Calculated properties

When Tl2Ni2TeO6 (space group C2/m, No. 12) is calculated with r2SCAN+U shifted to the HSE06 gap, the refractive index along c* at a wavelength of 589 nm is 2.42, the index of refraction along b at a wavelength of 589 nm is 2.50 and the refractive index at 589 nm for light polarized along a is 2.65.
We ran r2SCAN+rVV10 shifted to the HSE06 gap on C12H18BBrN3P (space group P-1) and found that its long-wavelength refractive index is 1.75, its optical dielectric constant is 3.06, its n at 589 nm is 1.79, its birefringence Δn at long wavelengths is 0.339, its birefringence Δn at 589 nm is 0.394 and its Vd is 23.
When SrAg6In4 (space group P-6, No. 174) is calculated with DFT-r2SCAN, the enthalpy of formation is -0.2 eV per atom.
We ran r2SCAN+U+rVV10 on CaCo4(TeO3)4Cl2 (space group C2/c, No. 15) and found that its me* is 3.70 mₑ.
We ran DFT-r2SCAN on BaCaPd8B2 (space group P6/mmm) and found that its wavelength of the dip in R(λ) is 650 nm and its reflectance R(λ_dip) is 49 %.
When Ni5Pd (space group Cmmm, No. 65) is calculated with DFT-r2SCAN, the dNN(Ni–Ni) is 2.44 angstrom and the NN Ni–Pd separation is 2.52 angstrom.
When KTlGeO4 (space group P21/m, No. 11) is calculated with DFT-HSE06, the computed electronic band gap is 2.6 eV.
We ran DFT-r2SCAN on ZrNb14W (space group Cmmm, No. 65) and found that its enthalpy of formation is 0.0 eV per atom.